First-principles data

Q: What does PET-OMAD-S (machine-learned potential) give for LaScP (space group I4/mmm)?
A: The V/N is 22.5 A^3/atom.

Q: What does PBE+D3(BJ) give for In2SbP (space group P-4m2)?
A: The lowest optical-branch frequency at the BZ center (negative for an imaginary mode) is 44.49 cm^-1.

Task: estimate the HSE06@PBE result for LaYAl2O6 (space group P4/mmm) (+1.5% shear strain between [110] and [001]).
Answer: theoretical band-gap energy 4.84 eV

Task: estimate the DFT-PBEsol result for K2BiSbTe4 (space group C2/m) (on the lattice of Tl2BiSbTe4).
Answer: incompressibility 39 GPa

Task: estimate the DFT-r2SCAN result for In₄AlPAs₄ (space group Cm, No. 8) (-3% biaxial strain in the (010) plane).
Answer: theoretical band-gap energy 0.75 eV

Q: What does DFT-r2SCAN give for InSc₃N₄ (space group Pmm2, No. 25) (+2% biaxial strain in the (001) plane)?
A: The E(ε) − E(0) is 7.111 meV atom⁻¹ and the ⟨σ∥⟩ (tension positive) is 4.043 GPa.

Task: estimate the MACE-MPA-0 (machine-learned potential) result for NiPd (space group P6̄m2, No. 187).
Answer: V/N 13.4 A^3/atom

Task: estimate the DFT-PBE result for GeSi₃O₈ (space group C2/m, No. 12) (-1% biaxial strain in the (100) plane).
Answer: direction-averaged hole mass mh (harmonic mean) 1.330 m₀